First-principles data

Within HSE06, a cadmium atom occupying a hafnium lattice site (CdHf) in baddeleyite-type hafnium oxide (spin-polarized, total moment 1 μB at charge state -1 and 0 μB at charge state -2) (remark: one charge is never the lowest (negative U)) is found to have a ΔQ in the one-dimensional configuration coordinate diagram (-1/-2) of 3.14 amu^½ Å and a largest atom displacement on changing charge state, -1/-2 of 0.21 angstrom.
An oxygen–vacancy defect pair (O$_{\mathrm{i}}$–v$_{\mathrm{Si}}$) in diamond cubic silicon (spin-polarized, total moment 0 μB at charge state 0 and 1 μB at charge state -1) was studied in HISS, where its ΔQ in the one-dimensional configuration coordinate diagram (0/-1) equals 2.47 amu^½ Å and its largest atom displacement on changing charge state, 0/-1 equals 0.22 angstrom.
Within HISS, silver in an interstitial position (Ag$_{\mathrm{i}}$) in 4H-silicon carbide (total magnetic moment 1 μB for q = 0 and 0 μB for q = -1, metastable configuration at q = 0) (remark: one charge is never the lowest (negative U)) is found to have a ΔQ in the one-dimensional configuration coordinate diagram (0/-1) of 0.99 amu^½ Å and a largest atom displacement on changing charge state, 0/-1 of 0.09 angstrom.
A gold atom occupying an indium lattice site (AuIn) in zinc-blende indium phosphide (F$\bar{4}$3m) (spin-polarized, total moment 1 μB at charge state -1 and 0 μB at charge state -2) was studied in r2SCAN, where its ΔQ in the one-dimensional configuration coordinate diagram (-1/-2) equals 2.45 amu^½ Å and its largest atom displacement on changing charge state, -1/-2 equals 0.07 angstrom.
O on P's site in zinc-blende GaP (F-43m) (net spin 0 μB at charge +1 and 1 μB at charge 0) was studied in HSE06 (remark: this level is far from its measurements), where its ΔQ in the one-dimensional configuration coordinate diagram (+1/0) equals 3.73 amu^½ Å and its largest atom displacement on changing charge state, +1/0 equals 0.42 angstrom.
A phosphorus atom occupying a silicon lattice site (PSi) in hafnium silicate (HfSiO$_{4}$) (I4$_{1}$/amd) (spin-polarized, total moment 1 μB at charge state -4 and 0 μB at charge state -5) was studied in HSE06 (remark: it has rearranged away from the named sites; one charge is never the lowest (negative U); an unsure charge correction), where its ΔQ in the one-dimensional configuration coordinate diagram (-4/-5) equals 6.12 amu^½ Å and its largest atom displacement on changing charge state, -4/-5 equals 0.71 angstrom.
Fluorine in an interstitial position (F$_{\mathrm{i}}$) in IGZO (InGaZnO$_{4}$) (P2/m) (ordered cations, spin moment of 1 μB in the 0 charge state and 0 μB in the -1 charge state) was studied in HISS, where its ΔQ in the one-dimensional configuration coordinate diagram (0/-1) equals 5.13 amu^½ Å and its largest atom displacement on changing charge state, 0/-1 equals 0.61 angstrom.
A germanium atom occupying a nitrogen lattice site (GeN) in w-aluminum nitride (spin-polarized, total moment 1 μB at charge state +4 and 2 μB at charge state +3) was studied in DD-r2SCAN (remark: one charge is never the lowest (negative U); an unsure charge correction), where its ΔQ in the one-dimensional configuration coordinate diagram (+4/+3) equals 5.37 amu^½ Å and its largest atom displacement on changing charge state, +4/+3 equals 0.56 angstrom.
Within HSE06, oxygen interstitial close to the amorphous HfO$_{2}$/amorphous InGaZn$_{4}$O$_{7}$ interface (z = 1.2 Å into a-HfO$_{2}$ (z = 0 at interface 1), nearest bonded atoms 2 O at q = +2, 2 Hf and 1 Zn at q = -2) (remark: one site in one model; a metastable level; the glass itself may hold the carrier; its depth differs with its charge; this method missed its lab check; includes rebonding) is found to have a ΔQ = (Σ m$_{i}$ ΔR_i²)^½ between charge states +2 and +1 of 18.8 amu^½ Å.
interstitial H near the interface of Si$_{3}$N$_{4}$ with GaN of either polarity (N-face GaN(000$\bar{1}$)/a-Si$_{3}$N$_{4}$ interface 2, 0.9 Å inside the Si$_{3}$N$_{4}$, first shell of 1 N for defect charge +1 and 1 Si for -1) was studied in HSE06 (remark: one site in one model; this method missed its lab check; includes rebonding), where its ΔQ = (Σ m$_{i}$ ΔR_i²)^½ between charge states +1 and -1 equals 4.8 amu^½ Å.
Within HSE06, a Si dangling bond (backed by three N) near the interface of SiO2 on Si3N4 (d$_{int}$ = 6.8 Å (in a-Si$_{3}$N$_{4}$, from interface #1)) (remark: one site in one model; the glass itself may hold the carrier; a lower state of another sort isn't counted; this method missed its lab check; includes rebonding) is found to have a ΔQ = (Σ m$_{i}$ ΔR_i²)^½ between charge states +1 and -1 of 7.8 amu^½ Å.
A beryllium atom occupying an indium lattice site (BeIn) in cubic indium oxide (In site surrounded by 6 O atoms averaging 2.19 Å away, m$_{tot}$(q = +1) = 2 μB, m$_{tot}$(q = 0) = 1 μB) was studied in HISS (remark: the same atoms are lower as another defect), where its ΔQ in the one-dimensional configuration coordinate diagram (+1/0) equals 3.25 amu^½ Å and its largest atom displacement on changing charge state, +1/0 equals 0.17 angstrom.
A missing oxygen atom (VO) in α-quartz silica (P3$_{2}$21) (spin-polarized, total moment 0 μB at charge state 0 and 1 μB at charge state -1) was studied in DD-r2SCAN (remark: the same atoms are lower as another defect), where its ΔQ in the one-dimensional configuration coordinate diagram (0/-1) equals 4.57 amu^½ Å and its largest atom displacement on changing charge state, 0/-1 equals 0.51 angstrom.
Within HSE06, an O vacancy near the interface of HfO2 on Si(001) (6.6 Å into the amorphous HfO2 from interface 2, the lower (001) face of Si against HfO2, at a site bonded to 3 Hf) (remark: one site in one model; one charge is only metastable; a lower structure may be missing; this method missed its lab check; includes rebonding) is found to have a ΔQ = (Σ m$_{i}$ ΔR_i²)^½ between charge states +2 and 0 of 23.0 amu^½ Å.
A niobium atom occupying a silicon lattice site (NbSi) in beta-silicon nitride (spin-polarized, total moment 0 μB at charge state +1 and 1 μB at charge state 0) was studied in HISS, where its ΔQ in the one-dimensional configuration coordinate diagram (+1/0) equals 1.20 amu^½ Å and its largest atom displacement on changing charge state, +1/0 equals 0.09 angstrom.
Within HSE06, an N vacancy near the interface of Si2N2O on Si(001) (1.7 Å into the amorphous Si2N2O from interface 2, at a site bonded to 3 Si) (remark: one site in one model; a nearby site is lower; a lower state of another sort isn't counted; this method missed its lab check; includes rebonding) is found to have a ΔQ = (Σ m$_{i}$ ΔR_i²)^½ between charge states +1 and 0 of 6.5 amu^½ Å.